Computed values

cation-codoped polar orthorhombic HfO2 containing In (6.25% of cation sites) and Ta (6.25% of cation sites), relaxed lattice parameters and positions (zero stress), one Hf28In2Ta2O64 SQS, no configurational averaging | r²SCAN | average clamped static dielectric constant 22.1 | κ along the long axis a (static, fixed strain) 19.5 | ε_b at fixed strain (static) 24.2 | ε_c at fixed strain (static, polar axis) 22.6
rutile TiO2 with 1 Y for Ti and 1 F for O in 16 formula units, lowest arrangement found, stress-free, space group Cm, the ideal rutile cell's axes a ≤ b, single domain at 0 K and fixed strain | LDA (remark: the same calculation in r2SCAN+rVV10 missed its lab check; the rutile cell can't hold a distortion that may lower it; functionals disagree on how polar it is; the cell is polar, so this may be a frozen ferroelectric's response; undoped rutile TiO2 comes out much too soft) | average total (electronic + ionic) dielectric constant 404 | static relative permittivity along the a axis 288 | static permittivity in the b direction 288 | static dielectric tensor component ε_cc 640
Mg-doped m-HfO2 (P21/c), 3.12 cat% Mg, with 1.56% compensating O vacancies, Hf31MgO63 SQS supercell, one configuration, matched to the polar phase's (001) plane at -3% biaxial strain, own lowest-energy orientation | r2SCAN+rVV10 (remark: not checked against measurements) | average clamped static dielectric constant 16.0 | zero-frequency out-of-plane permittivity, strain-clamped, with the long axis along the film normal and an in-plane twofold axis 14.2 | tr(ε_∞)/3 4.56 | minimum principal static dielectric constant (clamped, constant strain) 13.7 | middle principal static relative permittivity at fixed strain 16.7 | largest principal static dielectric constant at fixed strain 17.7
Al-substituted rutile TiO2 (8-f.u. supercell, 2 Al_Ti, 1 oxygen vacancy), P1 configuration, lowest in energy of those found, (100) film with biaxial strain η = -2%, ideal rutile setting, single domain at T = 0 K and constant strain | LDA (remark: the same calculation in r2SCAN+rVV10 missed its lab check; undoped rutile TiO2 comes out much too soft) | average total (electronic + ionic) dielectric constant 39.8 | out-of-plane ε(0) 34.4 | static relative permittivity along the a axis 34.5 | static permittivity in the b direction 30.6 | static dielectric tensor component ε_cc 54.1
Bi-substituted rutile TiO2 (16-f.u. supercell, 2 Bi_Ti, 1 oxygen vacancy), stress-free monoclinic cell (Cm), most stable ordering examined, axes of the rutile prototype with a ≤ b, constant-strain values for one domain at 0 K | r2SCAN+rVV10 with PBEsol's Born charges and ε∞ (remark: this method missed its lab check; the rutile cell can't hold a distortion that may lower it; the cell is polar, so this may be a frozen ferroelectric's response; undoped rutile TiO2 comes out much too soft) | average total (electronic + ionic) dielectric constant 194 | static relative permittivity along the a axis 156 | static permittivity in the b direction 156 | static dielectric tensor component ε_cc 271
Ruddlesden-Popper-type Ba2TiO4, stress-free, space group I4/mmm, the ideal Ruddlesden-Popper cell's axes a ≤ b, single domain at 0 K and fixed strain | LDA (remark: the same calculation in r2SCAN+rVV10 missed its lab check; functionals disagree over twofold along one direction; functionals give different space groups) | average total (electronic + ionic) dielectric constant 227 | static relative permittivity along the a axis 331 | static permittivity in the b direction 331 | static dielectric tensor component ε_cc 19.8
HfO2:Sr (Pca2₁, 6.25% cation-site substitution, 3.12% of O sites vacant for charge balance), relaxed lattice parameters and positions (zero stress), one Hf30Sr2O62 SQS, no configurational averaging | GGA-PBEsol | average clamped static dielectric constant 22.5 | κ along the long axis a (static, fixed strain) 20.7 | ε_b at fixed strain (static) 23.3 | ε_c at fixed strain (static, polar axis) 23.5
TiO2 in the rutile structure with Ti partially replaced by Al and Ta (1 and 1, respectively, in 8 formula units), lowest-energy config. found, (101) film strained to match RuO2, s.g. P1, ideal rutile axes, monodomain, 0 K, const. strain | LDA (remark: the same calculation in r2SCAN+rVV10 missed its lab check; for one orientation of the dopants; undoped rutile TiO2 comes out much too soft) | average total (electronic + ionic) dielectric constant 98.5 | out-of-plane ε(0) 102 | static relative permittivity along the a axis 120 | static permittivity in the b direction 91.9 | static dielectric tensor component ε_cc 83.2
anatase TiO2 with 4 Al for Ti and 4 Ta for Ti in 8 formula units, lowest arrangement found, stress-free, space group P2/c, the ideal anatase cell's axes a ≤ b, single domain at 0 K and fixed strain | LDA (remark: the same calculation in r2SCAN+rVV10 missed its lab check) | average total (electronic + ionic) dielectric constant 13.1 | static relative permittivity along the a axis 12.4 | static permittivity in the b direction 12.4 | static dielectric tensor component ε_cc 14.4
tetragonal (P42/nmc) ZrO2:Mg with Mg at a cation-site fraction of 3.12% and compensating V_O at an O-site fraction of 1.56%, Zr31MgO63 SQS supercell, one configuration, matched to the polar phase's (111) plane at -2% biaxial strain, own lowest-energy orientation | LDA (remark: the same calculation in r2SCAN+rVV10 missed its lab check) | average clamped static dielectric constant 38.4 | static relative permittivity perpendicular to the film plane, strain held fixed, 4-fold axis inclined about 55° to the normal 48.6 | minimum principal static dielectric constant (clamped, constant strain) 21.0 | middle principal static relative permittivity at fixed strain 35.1 | largest principal static dielectric constant at fixed strain 58.9
anatase-phase TiO2 in which 4 Ga and 4 Ta replace Ti atoms in a cell of 8 formula units, lowest-energy configuration found, relaxed to zero stress, space group P2/c, parent anatase axes with a ≤ b, single domain at 0 K and constant strain | GGA-PBEsol (remark: the same calculation in r2SCAN+rVV10 missed its lab check) | average total (electronic + ionic) dielectric constant 14.9 | static relative permittivity along the a axis 15.5 | static permittivity in the b direction 15.5 | static dielectric tensor component ε_cc 13.7
BaTiO3 perovskite containing 1 titanium vacancy and 2 oxygen vacancies per 8 formula units, clamped single-domain crystal at 0 K, lowest-energy atomic arrangement found, optimized at zero stress, space group Cm, referred to pseudocubic axes a ≤ b ≤ c | LDA (remark: the same calculation in r2SCAN+rVV10 missed its lab check; the cell is polar, so this may be a frozen ferroelectric's response) | average total (electronic + ionic) dielectric constant 93.1 | static relative permittivity along the a axis 105 | static permittivity in the b direction 105 | static dielectric tensor component ε_cc 69.8
Gd+Ta co-substituted ZrO2 with the tetragonal P42/nmc structure (cation-site fractions: 12.5% Gd, 12.5% Ta), relaxed lattice parameters and positions (zero stress), one Zr24Gd4Ta4O64 SQS, no configurational averaging | LDA (remark: the same calculation in r2SCAN+rVV10 missed its lab check) | average clamped static dielectric constant 34.4 | minimum principal static dielectric constant (clamped, constant strain) 26.0 | middle principal static relative permittivity at fixed strain 38.5 | largest principal static dielectric constant at fixed strain 38.7
polar orthorhombic (Pca21) Hf0.5Zr0.5O2 with Se on 3.12% of the anion sites, relaxed lattice parameters and positions (zero stress), one Hf16Zr16O62Se2 SQS, no configurational averaging | HSE06 | average clamped static dielectric constant 25.1 | κ along the long axis a (static, fixed strain) 21.6 | ε_b at fixed strain (static) 25.6 | ε_c at fixed strain (static, polar axis) 28.0
orthorhombic (oIII, Pca2_1) ZrO2 with 1.56% of its oxygen sites left vacant without charge compensation, Zr32O63 cell, film with (001) orientation at -2% equibiaxial strain | LDA (remark: not checked against measurements) | average clamped static dielectric constant 23.3 | static dielectric constant normal to the film at fixed strain 25.1 | tr(ε_∞)/3 5.77 | κ along the long axis a (static, fixed strain) 20.2 | ε_b at fixed strain (static) 24.6 | ε_c at fixed strain (static, polar axis) 25.1
monoclinic ZrO2 (P21/c) alloyed with Ti at 37.5% of the metal sites, relaxed lattice parameters and positions (zero stress), one Zr20Ti12O64 SQS, no configurational averaging | HSE06 | average clamped static dielectric constant 24.3 | minimum principal static dielectric constant (clamped, constant strain) 18.2 | middle principal static relative permittivity at fixed strain 24.2 | largest principal static dielectric constant at fixed strain 30.4